{"formula": "novgorodovaite (CaCH₂O₃Cl)", "case": "point defect La_{Ca}, 1/4 substitution", "xc": "SevenNet-l3i5 (machine-learned potential)", "ΔE_sub [eV]": -0.96}
{"formula": "rock-salt SnP", "sg": "Fm-3m", "case": "Al substituting for Sn, 1 in 16", "xc": "AM05", "remark": "doubtful: it includes the strain energy of another functional's geometry", "ΔE_sub [eV]": -0.36}
{"formula": "In2GaP2Bi", "sg": "P3m1", "case": "Ge substituting for Bi, 1 in 4", "xc": "LAK", "remark": "doubtful: it includes the strain energy of another functional's geometry", "ΔE_sub [eV]": -0.15}
{"formula": "CuZnAl₄", "sg": "I422", "case": "point defect Li_{Cu}, 1/4 substitution", "xc": "RPBE", "remark": "doubtful: it includes the strain energy of another functional's geometry", "ΔE_sub [eV]": 0.42}